DFT results

DFT-r2SCAN run on V2N in P-31m, Bi_V finished: QTAIM atomic charge q(Bi) = 0.01 e, Bi site moment, m(Bi) = 0 μ_B, relaxation volume = 12.9 Å^3, closest Bi-N contact = 2.25 Å, closest Bi-V contact = 2.70 Å
DFT-r2SCAN run on Ta substituted at the Ti position in non-crystalline TiB2, mean value over the sites sampled (remark: not checked against measurements; a learned potential made the glass) finished: substitutional energy with respect to bulk tantalum and bulk titanium = 0.60 eV